Computed values

When gadolinium zirconium oxide (Gd2ZrO5) in Pnma is calculated with Meep, on r²SCAN with the gap of HSE06, the wire-grid polarizer extinction ratio at 248 nm is 0.2 dB and the transmission of the wire grid at 248 nm is 100 %.